First-principles data

RPBE predicts that the (110) face of tungsten molybdenum silicide WMoSi4 in C2/m (8.9 Å thick layer) has a surface energy of 2.09 J/m².

PBE0 predicts that P substituting for O (site 1 of 2) in HfZrSi2O8 in I-4 (1 in 16) (remark: doubtful) has a theoretical widest gap near the Fermi level of 2.504 eV.

rigid-ion Morse (force field) gives cubic BaSnO3 a bulk modulus of 154 GPa. Experimentally, it has a bulk modulus of 146 GPa (cubic, ceramic).

LDA predicts that the yttrium scandium aluminum nitride YSc2AlN4 in Pmmm has a volume of 11.1 Å³ per atom.

SevenNet-l3i5 (machine-learned potential) predicts that the scandium indium nitride Sc3In2N5 in C2/m has a volume of 12.2 Å³ per atom.

PBE predicts that the (001) face of hafnium vanadium nitride HfVN2 in Pmmn (15.3 Å thick layer) has a density of states within about 0.2 eV of the Fermi level of 0.520 states/eV per atom.

PBEsol predicts that the (110) face of W3Mo2 intermetallic in I4/mmm (8.9 Å thick layer) has a surface energy of 3.41 J/m².

r2SCAN+D3(BJ)-ATM predicts that the (10-11) face of C in R-3 (slab thickness 4.0 Å, H-passivated) has an electron affinity of 0.76 eV.

PBE gives the (10-10) face of hcp Co in P6_3/mmc (12.8 Å thick layer) a theoretical band gap of 0.00 eV. In experiments on bulk Co (P63/mmc), the band gap is 0 eV (a metal, no gap).

PBE gives the (10-10) surface of wurtzite AlAs in P63mc (3.5 Å film) an ionization potential of 5.62 eV. In experiments on AlAs (F-43m), the ionisation energy is 6 eV.

LDA predicts that the (001) surface of β-RuP4 in P-1 (18.8 Å film) (remark: doubtful: it includes the strain energy of another functional's geometry) has a surface energy of 1.88 J/m².

r²SCAN gives B9GeAl2Sb12 in Cm (pair in the far arrangement) (remark: doubtful: it includes the strain energy of another functional's geometry) an interaction energy of the pair (negative for attraction) of -0.351 eV.

PBE gives a neutral Se vacancy in a sheet of NbSe2 (36-atom cell, Se-rich) a formation energy of 1.10 eV.

PET-OMat-S (machine-learned potential) predicts that the (11-20) face of hcp Ni in P6_3/mmc (5.0 Å thick layer) has a surface energy of 2.41 J/m². When Ni (Fm-3m) is measured, the mean surface energy is 2.3 J/m².

HSE03 gives the (11-20) face of Al2PAs in R3m (9.9 Å thick layer) an electron affinity of 4.47 eV.

LDA gives the iridium platinum silicide IrPtSi2 in Pmn2_1 a formation energy of -0.79 eV per atom.

PET-OMat-S+D3(BJ) (machine-learned potential) gives CsYCdTe2Se in Cmcm a volume of 34.1 Å³ per atom.

r²SCAN predicts that the (010) face of scandium gallium aluminum nitride ScGaAlN3 in Imm2 (8.8 Å thick layer) (remark: doubtful: it includes the strain energy of another functional's geometry) has a surface energy of 1.15 J/m².

PET-OMAD-S+D3(BJ) (machine-learned potential) gives BiSb3S6 in Cm (remark: doubtful: it relaxed to a cell whose proportions differ from the given one's by over 8%) a formation energy of -0.39 eV per atom.

r²SCAN predicts that the (110) face of PtNiZn2 intermetallic in Pmmm (8.6 Å thick layer) (remark: doubtful: it includes the strain energy of another functional's geometry) has a surface energy of 1.51 J/m².

PW91 gives WCu intermetallic in P4/mmm a density of states within about 0.2 eV of the Fermi level of 0.799 states/eV per atom and a mean Fermi velocity of 4.857 10⁵ m/s.

optB88-vdW gives GeSb2S2Te2 in R3m (remark: doubtful: the k-points may have missed a band edge, or a crossing of bands) a mean electron effective mass of 0.16 electron masses.

MS2 gives β-Y2Si2O7 (remark: doubtful: it includes the strain energy of another functional's geometry) a formation energy of -3.41 eV per atom.

LDA predicts that the point defect O_P (site 1 of 2) in In3P2Sb in P3m1 (1-in-8 replacement) has a lattice constant a of 4.214 Å, a lattice constant c of 10.43 Å, a mean distance from the doped site to its 4 nearest neighbours of 2.282 Å and a change in volume per atom of -3.202 %.